Formula	Symmetry	Theory	Result
AlRbTeS	Cc	HSEsol	total magnetic moment per atom 0.00 μB per atom
YScGe3	C2221	r2SCAN meta-GGA	total magnetic moment per atom 0.00 μB per atom
InZnEu	P6_3/mmc	r2SCAN meta-GGA	mass density 7.32 g/cm3; ΔE vs. competing phases 20 meV per atom; E_coh 2.48 eV per atom; density of states at the Fermi level 0.76 per eV per atom
InLu2Li	Fm-3m	r2SCAN meta-GGA	modulus of elasticity in shear 34.1 GPa; Young's modulus 85 GPa